LaAu2Si2 (space group I4/mmm), r2SCAN structure by DFT-HSE06 → average carrier speed at the Fermi level 9.75 ×10⁵ m/s
YVB4 (space group Pbam), r2SCAN structure, axes c < a < b by r²SCAN + SOC → average carrier speed at the Fermi level 3.00 ×10⁵ m/s
NaPd3Si2 (space group Imm2), r2SCAN structure, axes c < a < b by LAK → average carrier speed at the Fermi level 5.74 ×10⁵ m/s
NiRhP (space group P4/nmm), r2SCAN structure by r²SCAN + SOC → average carrier speed at the Fermi level 6.42 ×10⁵ m/s
Pd3B (space group Pnma), r2SCAN structure, axes c < a < b by DFT-PBEsol → average carrier speed at the Fermi level 5.10 ×10⁵ m/s
LaNi2Sn2 (space group I4/mmm), r2SCAN structure by DFT-PBEsol → average carrier speed at the Fermi level 4.97 ×10⁵ m/s
anti-NiAs-type rhodium monoboride, r2SCAN structure by DFT-r2SCAN → average carrier speed at the Fermi level 8.68 ×10⁵ m/s
Heusler ScPd2Sn, r2SCAN structure by r²SCAN + SOC → average carrier speed at the Fermi level 5.78 ×10⁵ m/s
NiPdTe (space group Pnma), r2SCAN structure, axes b < c < a by DFT-HSE06 → average carrier speed at the Fermi level 5.68 ×10⁵ m/s
Sc4Ir7Ge6 (space group Im-3m), r2SCAN structure by DFT-r2SCAN → average carrier speed at the Fermi level 3.45 ×10⁵ m/s
TiOsSi (space group Ima2), r2SCAN structure, axes c < a < b by LAK → average carrier speed at the Fermi level 3.03 ×10⁵ m/s
PtPb2 (space group I4/mcm), r2SCAN structure by DFT-PBEsol → average carrier speed at the Fermi level 7.44 ×10⁵ m/s
D011 Al3Ni, r2SCAN structure, axes c < a < b by DFT-r2SCAN → average carrier speed at the Fermi level 7.57 ×10⁵ m/s
LaRuSi3 (space group I4mm), r2SCAN structure by DFT-r2SCAN → average carrier speed at the Fermi level 6.33 ×10⁵ m/s
Pd13Ga5 (space group C2/m), r2SCAN structure, axes b < c < a by DFT-HSE06 → average carrier speed at the Fermi level 7.38 ×10⁵ m/s
LuOs2Si2 (space group I4/mmm), r2SCAN structure by r²SCAN + SOC → average carrier speed at the Fermi level 5.04 ×10⁵ m/s
LaTe2 (space group Pma2), r2SCAN structure, axes b < a < c by DFT-PBEsol (remark: without dispersion, so weakly bound layers or chains may lie too far apart) → average carrier speed at the Fermi level 5.25 ×10⁵ m/s
antiperovskite Sc3PbB, r2SCAN structure by r²SCAN + SOC → average carrier speed at the Fermi level 2.55 ×10⁵ m/s
SrAg2Si2 (space group I4/mmm), r2SCAN structure by r²SCAN + SOC → average carrier speed at the Fermi level 9.02 ×10⁵ m/s
Ni2VGa (space group Fm-3m), r2SCAN structure by LAK (remark: the lattice has imaginary phonons at 295 K in one or more functionals) → average carrier speed at the Fermi level 3.04 ×10⁵ m/s
GaTa4Se8 (space group F-43m), r2SCAN structure by r²SCAN + SOC → average carrier speed at the Fermi level 1.39 ×10⁵ m/s
LuRuGe (space group Pnma), r2SCAN structure, axes b < a < c by DFT-HSE06 → average carrier speed at the Fermi level 3.81 ×10⁵ m/s
CaCu5 (space group P6/mmm), r2SCAN structure by LAK → average carrier speed at the Fermi level 8.38 ×10⁵ m/s
ZrCuSiAs (space group P4/nmm), r2SCAN structure by DFT-PBEsol → average carrier speed at the Fermi level 6.48 ×10⁵ m/s
Cs5Hg19 (space group I4/m), r2SCAN structure by r²SCAN + SOC → average carrier speed at the Fermi level 4.06 ×10⁵ m/s
ScIr3B4 (space group P63/m), r2SCAN structure by DFT-r2SCAN → average carrier speed at the Fermi level 4.38 ×10⁵ m/s
ZrRhP (space group Pnma), r2SCAN structure, axes b < a < c by r²SCAN + SOC (remark: its Fermi surface is small, so slight doping could change this greatly) → average carrier speed at the Fermi level 3.03 ×10⁵ m/s
ScZn12 (space group I4/mmm), r2SCAN structure by DFT-PBEsol → average carrier speed at the Fermi level 9.94 ×10⁵ m/s
CaNi12B6 (space group R-3m), r2SCAN structure by DFT-r2SCAN → average carrier speed at the Fermi level 3.13 ×10⁵ m/s
CaNi4Sn2 (space group I4/mcm), r2SCAN structure by LAK → average carrier speed at the Fermi level 3.86 ×10⁵ m/s
BaZnPb (space group P63/mmc), r2SCAN structure by r²SCAN + SOC → average carrier speed at the Fermi level 3.54 ×10⁵ m/s
LiCa2Ge3 (space group Pnnm), r2SCAN structure, axes c < a < b by DFT-PBEsol → average carrier speed at the Fermi level 5.60 ×10⁵ m/s